{"formula": "GaRhLa", "sg": "P4/nmm, #129", "case": "neutral hydrogen interstitial defect, 24-atom cell, chemical potentials of the pure elements", "xc": "r²SCAN", "E_f [eV]": -0.74}
{"formula": "W2Ta12TiZr", "sg": "Fm-3, #202", "xc": "EAM (force field)", "V/N [A^3/atom]": 18.6}